Formula, Case, Functional, Remark, "Initial-state contribution to the Ga 2p XPS binding-energy shift from the pristine crystal, averaged over 4 atoms 3.5 Å from the defect centre [eV]", "Initial-state contribution to the Ga 2p XPS binding-energy shift from the pristine crystal, averaged over 2 atoms 4.1 Å from the defect centre [eV]"
monoclinic gallium oxide, "Li_Ga-Li_Ga associate, defect charge 0, Ga site with CN = 4, host d(Ga–O) = 1.84–1.87 Å", DFT-r2SCAN, "such values missed their lab check, which had only other elements", 0.45, -0.21